{"compound": "orthorhombic ordered Sc0.6In0.4N", "space_group": "Immm", "system": "ε_biax = -1.5% in the (100) plane", "method": "r²SCAN", "low-frequency dielectric constant": 38.8}